First-principles data

crystal, theory, remark, "bond dissociation enthalpy, ΔH_298 [kJ mol⁻¹]", "reaction entropy change at 298 K, 1 bar [J/(mol K)]"
gas-phase reaction Hf(OMe)4(AsH3) → Hf(OMe)4 + AsH3, PBE0-D3(BJ), not checked against measurements, 11.3, 107